Simulation summary

Q: What does PBEsol give for FeIr5 [Cmmm]?
A: The average DOS within approximately ±0.4 eV of the Fermi level is 1.088 states/eV per atom and the maximum atom-resolved spin moment is 2.105 Bohr magnetons.